First-principles data

Calculations on PdAuF5 (space group P-1) with r²SCAN yield a m*_DOS (electrons) of 5.2 m_0, an effective density of states in the conduction band at 300 K of 3e+20 per cm³, an energy difference from the first conduction band to the next with the same spin of 0.57 eV, a mh* of 0.86 m_0, a density of states effective mass of holes of 2.4 m_0 and a valence-band effective DOS at 300 K of 9.5e+19 per cm³. With r²SCAN, we obtain for NiPt8Al2 (space group C2/m) a ΔHf of -0.49 eV/atom. With r2SCAN+rVV10, we obtain for SrB2Se6 (space group Cmce) a second-order elastic constant C11 of 48.1 GPa, a second-order elastic constant C12 of 37.4 GPa, a second-order elastic constant C13 of 22.9 GPa, a second-order elastic constant C22 of 63.7 GPa, a second-order elastic constant C23 of 11.5 GPa and a second-order elastic constant C33 of 33.2 GPa. Calculations on Ti3BrCl7 (space group P1) with r2SCAN+U+rVV10 yield an average Bader volume per Ti atom of 10.1 Å³, an average Bader volume per Br atom of 30.7 Å³ and an average Bader volume per Cl atom of 28.7 Å³. Calculations on NaNdTiO4 (space group P4/nmm) with r2SCAN shifted to the HSE06 gap yield a RI (long-wavelength limit) of 2.00, an optical dielectric constant of 3.99, a real refractive index (589 nm) of 2.04, a double refraction at long wavelengths of 0.063, a birefringence Δn at 589 nm of 0.062 and an Abbe number of 33. Calculations on CBrF3 (space group P2_1/c) with r2SCAN + spin-orbit coupling yield a spin-orbit-induced spin splitting in the valence band of 0.00 meV, an α (VB spin splitting) of 0.00 eV Å, a conduction-band spin splitting of 0.00 meV and a conduction band spin splitting parameter αc of 0.00 eV Å. Calculations on NaTlBe2F6 (space group C2/c) with r²SCAN yield a hole band mass in a direction inclined at 8° to [001] of 2.0 m_0, a hole eff. mass (8° from bc-plane normal) of 9.5 m_0 and a mh* along b of 28 m_0. With r²SCAN, we obtain for Ca2Mg4Zn3 (space group C2/m) a free-carrier plasma frequency of 4.31 eV, a r.m.s. Fermi speed of 6.50 ×10⁵ m/s, a ρ0 × λ of 18.2 ×10⁻¹⁶ Ω m², a minimum plasma frequency of 2.85 eV, a maximum plasma frequency of 4.90 eV and a product of resistivity and electron mean free path along the most favourable axis of 14.4 ×10⁻¹⁶ Ω m². Calculations on TiMo2AlC2 MAX phase with r²SCAN yield a CIELAB lightness L* of 73, a CIELAB red-green coordinate a* of 4, a CIELAB b* of -1 and a CIELAB chroma C* of 4. Calculations on Co2RuIr (space group I-4m2) with r²SCAN yield an unscreened intraband plasma energy of 5.59 eV, a lowest unscreened intraband plasma energy over electric-field directions of 5.25 eV, a localized surface plasmon resonance quality factor −ε1/ε2 at 633 nm of 0.08, a solar absorptivity of the opaque material of 30 %, a VLT (10 nm film) of 9 % and a spectral width of the hyperbolic regime of 0.00 eV. Calculations on Cs2TcI5Br (space group I4mm) with r2SCAN+rVV10 yield an avg. Bader charge (Cs) of 0.83 e, an avg. Bader charge (Tc) of 1.11 e, an avg. Bader charge (I) of -0.44 e and an avg. Bader charge (Br) of -0.55 e. With HSE06, we obtain for CsCoRe2O8 (space group C2/m) a maximum absolute site-projected moment within Co spheres of 2.07 μB. With r²SCAN, we obtain for Rh3Zn2Si2 (space group R-3m) an average Bader volume per Rh atom of 16.6 Å³, an average Bader volume per Zn atom of 13.2 Å³ and an average Bader volume per Si atom of 11.1 Å³. Calculations on TaPtAl (space group I4mm) with r²SCAN yield a volume-normalised absorption cross-section of a small spherical particle in water over 400–700 nm of 12 μm²/μm³ and a volume-normalised absorption cross-section of a small spherical particle in water over 700–1350 nm of 3.4 μm²/μm³. With r²SCAN, we obtain for CuCo4AlSe8 (space group F-43m) a convex hull distance ΔE_hull of 16 meV atom⁻¹, an energy of cohesion of 3.78 eV/atom and a density of 6.23 g cm⁻³. Calculations on Ca3Mg2Ag (space group P4/mmm) with r²SCAN yield a ΔHf of -0.14 eV/atom. Calculations on CaYAu6 (space group C2/m) with r²SCAN yield a resistivity × MFP, worst axis of 15.0 ×10⁻¹⁶ Ω m². With r2SCAN+U, we obtain for Na2CaCuF6 (space group P2_1/c) a magnetisation μ0M of 0.091 T. With r2SCAN+U+rVV10, we obtain for NaCaMnCl5 (space group C2/c) an atomic volume of 27.1 Å3/atom. Calculations on Mg3TiNi2 (space group Fd-3m) with r²SCAN yield a reflectance (λ = 450 nm) of 64 %, a reflectance (λ = 550 nm) of 62 %, a reflectance (λ = 633 nm) of 57 % and a reflectance (λ = 650 nm) of 57 %. With r²SCAN, we obtain for Hf2CrZn (space group P4/mmm) a resistivity × MFP, worst axis of 24.1 ×10⁻¹⁶ Ω m² and a current spin polarisation P of -16 %. With r²SCAN, we obtain for Zr5ZnIn3 (space group P6_3/mcm) a density of states at the Fermi level of 0.72 per eV per atom. With r²SCAN, we obtain for Cd3ZnF8 (space group Pm-3m) a Cd 4d orbital occupancy per atom of 10, an occupied Cd 4d band center relative to the valence band maximum of -4.63 eV, a Zn 3d orbital occupancy per atom of 10, an occupied Zn 3d band center relative to the valence band maximum of -3.04 eV, a F 2p orbital occupancy per atom of 5.8 and an occupied F 2p band center relative to the valence band maximum of -1.81 eV. With r²SCAN, we obtain for Pt2RhSn (space group P4/mmm) a second-order elastic constant C11 of 328 GPa, a second-order elastic constant C12 of 178 GPa, a second-order elastic constant C13 of 171 GPa, a second-order elastic constant C33 of 328 GPa, a second-order elastic constant C44 of 98.5 GPa and a second-order elastic constant C66 of 114 GPa. With r2SCAN+rVV10, we obtain for Tl3Bi2SbTe6 (space group C2/m) a m*_DOS (electrons) of 0.14 m_0, an effective density of states in the conduction band at 300 K of 1.2e+18 per cm³, an energy offset of the second conduction band from the first of 0.52 eV, a mh* of 0.14 m_0, a density of states effective mass of holes of 0.14 m_0 and a valence-band effective DOS at 300 K of 1.3e+18 per cm³. Calculations on K2VPN4 (space group I-4) with r²SCAN yield a N 2p orbital occupancy per atom of 4.3 and an occupied N 2p band center relative to the valence band maximum of -3.24 eV. Calculations on Au6InAl3 (space group P21/m) with r²SCAN yield an Al 3p orbital occupancy per atom of 2.3 and a mean energy of the filled aluminum 3p states measured from the Fermi level of -4.28 eV. With r²SCAN, we obtain for MgAu3Al (space group Pmmm) a Vzz(Mg) of 1.80 ×10²¹ V/m², a ηQ(Mg) of 0.15, a modulus of the magnesium nuclear quadrupole coupling e²Qq/h of 8.67 MHz, a highest NQR transition frequency for Mg of 2.59 MHz, a Vzz(Al) of -0.68 ×10²¹ V/m² and a ηQ(Al) of 0.43. Calculations on Cu2NiTe3 (space group P2_1/m) with r2SCAN+rVV10 yield an atomic volume of 21.5 Å3/atom. With r2SCAN+rVV10, we obtain for Tl2PbSnCl6 (space group P2_1/c) a Sn 5s orbital occupancy per atom of 1.9, an occupied Sn 5s band center relative to the valence band maximum of -5.01 eV, a Sn 5p orbital occupancy per atom of 1.3, a Cl 3p orbital occupancy per atom of 5.4 and an occupied Cl 3p band center relative to the valence band maximum of -3.09 eV. With HSE06, we obtain for Ag2CoBr4 (space group I-42m) a computed Eg^dir of 3.17 eV. With r²SCAN, we obtain for Sc6Ir5Cu (space group Immm) an unscreened intraband plasma energy of 3.83 eV, a lowest unscreened intraband plasma energy over electric-field directions of 3.12 eV, a lowest plasmon energy of 12.82 eV, a localized surface plasmon resonance quality factor −ε1/ε2 at 633 nm of 0.57, a solar absorptivity of the opaque material of 39 % and a VLT (10 nm film) of 40 %.